DFT results

We ran PBEsol on AgI$_{6}$LaNa$_{2}$ [R3, No. 146] (remark: doubtful) and found that its hole effective mass (harmonic mean over directions) is 1.765 m_e.
When BiF$_{6}$HgLi [P3, No. 143] is calculated with vdW-DF3-opt1, the hole effective mass (harmonic mean over directions) is 1.837 m_e.